(CH₃)₃CNH₂* → CH₃C(CH₂)(CH₃)NH₂* + H* on Mo(110) precovered with 2.7 CH₂CHCH₂/nm², surface cell area 1.12 nm² by rev-vdW-DF2 (remark: this method missed its lab check on clean surfaces' barriers; any barrier to entering the layer is left out) → energy of the activated complex relative to the reactant in the gas phase -0.27 eV